Calculated properties

C12H16BrFN2Pd [P-1] | r2SCAN+rVV10 | 2p-projected electron count per N site in the occupied bands: 3.7 | centroid of the occupied N 2p PDOS (E$_{VBM}$ = 0): -5.52 eV | 1s-projected electron count per H site in the occupied bands: 0.6 | centroid of the occupied H 1s PDOS (E$_{VBM}$ = 0): -5.42 eV | 4d-projected electron count per Pd site in the occupied bands: 8.8 | centroid of the occupied Pd 4d PDOS (E$_{VBM}$ = 0): -1.89 eV
NaBiCr2O8 [I-4m2] | r²SCAN | 6s-projected electron count per Bi site in the occupied bands: 1.8 | centroid of the occupied Bi 6s PDOS (E$_{VBM}$ = 0): -7.35 eV | 6p-projected electron count per Bi site in the occupied bands: 1.0 | centroid of the occupied Bi 6p PDOS (E$_{VBM}$ = 0): -3.97 eV | 3d-projected electron count per Cr site in the occupied bands: 3.9 | centroid of the occupied Cr 3d PDOS (E$_{VBM}$ = 0): -3.52 eV
K2SrMgSb2 [Pmc21] | r2SCAN+rVV10 | 3p-projected electron count per K site in the occupied bands: 6.0 | centroid of the occupied K 3p PDOS (E$_{VBM}$ = 0): -14.90 eV | 5s-projected electron count per Sb site in the occupied bands: 1.8 | centroid of the occupied Sb 5s PDOS (E$_{VBM}$ = 0): -8.21 eV | 5p-projected electron count per Sb site in the occupied bands: 4.9 | centroid of the occupied Sb 5p PDOS (E$_{VBM}$ = 0): -1.27 eV
Cl$_8$Cu$_2$Sn$_3$ [C2/m, No. 12] | r2SCAN+rVV10 | 3d-projected electron count per Cu site in the occupied bands: 9.8 | centroid of the occupied Cu 3d PDOS (E$_{VBM}$ = 0): -0.70 eV | 5s-projected electron count per Sn site in the occupied bands: 2.0 | centroid of the occupied Sn 5s PDOS (E$_{VBM}$ = 0): -5.47 eV | 5p-projected electron count per Sn site in the occupied bands: 1.3 | 3p-projected electron count per Cl site in the occupied bands: 5.5
BaLu$_2$Te$_4$ [Pnma, No. 62] | r2SCAN+rVV10 | 5p-projected electron count per Ba site in the occupied bands: 6.0 | centroid of the occupied Ba 5p PDOS (E$_{VBM}$ = 0): -13.39 eV | 5d-projected electron count per Lu site in the occupied bands: 1.9 | 4f-projected electron count per Lu site in the occupied bands: 14 | centroid of the occupied Lu 4f PDOS (E$_{VBM}$ = 0): -5.17 eV | 5s-projected electron count per Te site in the occupied bands: 1.7
Au$_2$InLaSn [P4/nmm, No. 129] | r²SCAN | 5p-projected electron count per Sn site in the occupied bands: 3.0 | barycentre of the filled part of the Sn 5p band referenced to the Fermi energy: -3.14 eV
AuBa$_2$Pd [P2$_1$/m, No. 11] | r²SCAN | 5p-projected electron count per Ba site in the occupied bands: 6.0 | barycentre of the filled part of the Ba 5p band referenced to the Fermi energy: -14.23 eV | 4d-projected electron count per Pd site in the occupied bands: 9.7 | barycentre of the filled part of the Pd 4d band referenced to the Fermi energy: -2.56 eV | 5d-projected electron count per Au site in the occupied bands: 9.8 | barycentre of the filled part of the Au 5d band referenced to the Fermi energy: -4.76 eV
Cu$_9$Mg$_2$Sm [P6$_3$/mmc, No. 194] | r²SCAN | 5d-projected electron count per Sm site in the occupied bands: 2.6 | barycentre of the filled part of the Sm 5d band referenced to the Fermi energy: -2.82 eV | 3d-projected electron count per Cu site in the occupied bands: 9.8 | barycentre of the filled part of the Cu 3d band referenced to the Fermi energy: -3.19 eV